| Compound | Symmetry | Case | Theory | Remark | Result |
|---|---|---|---|---|---|
| H interstitial in 1:1:2 (In:Ga:Zn) amorphous In-Ga-Zn oxide | - | 162-atom sample no. 1 | HSE06 | a learned potential made the glass; not checked against measurements; the RPA puts such levels lower in energy | trap depth below EC of the (+1/-1) level, with the energetically preferred site taken for each charge -0.53 eV |
| zirconium ad-atom on a free-standing single sheet of hexagonal BN | - | - | rev-vdW-DF2 | the electrons may not be bound; the conduction band edge is a weakly bound state; such values missed their lab check | (0/1-) acceptor level below the conduction band 0.16 eV |
| O vacancy capturing one H in amorphous In-Sb-O (In:Sb = 5:1) | - | mean over sites | HISS | a learned potential made the glass; not checked against measurements; some of its traps are shallow in r2SCAN, and may ionise in a larger cell | (1+/1-) transition level below the conduction band -0.46 eV; trap depth below EC of the (+1/-1) level, after any downhill migration hop in each charge state -0.76 eV |
| interstitial H in amorphous In-Mg oxide (In:Mg = 5:1) | - | mean over samples | HISS | a learned potential made the glass; not checked against measurements | conduction band minimum minus the (+1/-1) transition level from the lowest formation energy over sites in each charge state (only the hydride included for -1) -0.95 eV |
| interstitial H in amorphous In-Ta oxide (In:Ta = 5:1) | - | mean over sites | HISS | a learned potential made the glass; not checked against measurements; single trapped electrons weren't searched, and may be lower in hybrids | Ec − E(+1/-1) (q = -1: hydride only) -0.48 eV |
| an O vacancy in amorphous Ga-Zn oxide (Ga:Zn = 1:5) | - | mean over samples | HSE06 (relaxed in HSE06) | a learned potential made the glass; not checked against measurements; the RPA puts such levels lower in energy | trap depth below EC of the (+2/0) level, with the energetically preferred site taken for each charge 0.04 eV |
| t-Te | - | O substitutional (OTe) | DD-RSH-CAM | an unsure finite-size correction; a charge may not be stable; spin-orbit coupling matters here, and is left out; this method missed its lab check | (0/2-) transition level below the conduction band 0.05 eV |
| interstitial H in amorphous In-Sn oxide (In:Sn = 9:1) | - | mean over sites | HISS | a learned potential made the glass; not checked against measurements | Ec − E(+1/-1) (q = -1: hydride only) -1.11 eV |
| interstitial H atom in amorphous InGaSnZnO of composition In:Ga:Sn:Zn = 2:1:1:2 | - | mean over sites | HSE06 (relaxed in HSE06) | a learned potential made the glass; not checked against measurements; the RPA puts such levels lower in energy | Ec − E(+1/-1) (q = -1: hydride only) -1.05 eV |
| oxygen vacancy (V_O) in amorphous indium silicon oxide with In:Si = 14:1 | - | mean over sites | HSE06 | a learned potential made the glass; not checked against measurements; the RPA puts such levels lower in energy; leaves out sites that trap nothing, so probably too deep for the whole film; some of its traps are shallow in r2SCAN, and may ionise in a larger cell | (2+/0) transition level below the conduction band -0.71 eV; trap depth below EC of the (+2/0) level, after any downhill migration hop in each charge state -0.75 eV; (+2/0) level depth below EC, both charge states fixed at one site -0.40 eV |
| Si2ON2 | #36 | Sb at the Si position (SbSi) | HSE06 | a charge may not be stable; an unsure finite-size correction; the carriers may be the host's own; the host's gap may be too narrow; this method missed its lab check | (3-/5-) transition level below the conduction band 0.15 eV |
| O interstitial in 10:1:1 (In:Ga:Zn) amorphous In-Ga-Zn oxide | - | at a site where it rests at charge 0 as a peroxide ion, with O bonded to In at 2.17 Å, In at 2.21 Å, and O bonded to In at 2.16 Å, In at 2.24 Å | HSE06 | a learned potential made the glass; not checked against measurements, and a related check on crystals missed; a single hole may be bound too weakly; one site in one model | (1-/2-) double acceptor level below the conduction band 0.81 eV; (1-/2-) double acceptor level above the valence band 1.22 eV |